DFT results

Rb2CuTaSe4 (Fddd), (010) surface, 13.8 Å film
functional: HISS
electron affinity (EA): 2.6 eV

MgZnS2 (I-42d), (110) surface, 5.9 Å film
functional: GGA-PBEsol
electron affinity (EA): 3.3 eV

BaBi2O4 (C2/m), sheet, 1 layer
functional: rev-vdW-DF2
electron affinity (EA): 1.5 eV

anatase HfO2 (110), 4.2 Å thick
functional: HSE06@PBE
electron affinity (EA): 2.1 eV
expt.: HfO2 (phase not stated): electron affinity = 2.5 eV

NaScGe2O6 (C2/c), (001) surface, 8.0 Å film
functional: r²SCAN+D3(BJ)-ATM
electron affinity (EA): 3.7 eV

calcium niobium oxide (CaNb2O6) (C2/m), (010) face, 3.8 Å thick
functional: r²SCAN+D3(BJ)-ATM
electron affinity (EA): 3.6 eV

scandium telluride (Sc2Te3) (C2/c), (010) face, 18.3 Å thick
functional: HSE06
electron affinity (EA): 4.3 eV

ZnYPS (R-3m), freestanding sheet, 1L nanosheet
functional: r²SCAN+D3(BJ)-ATM
electron affinity (EA): 5.0 eV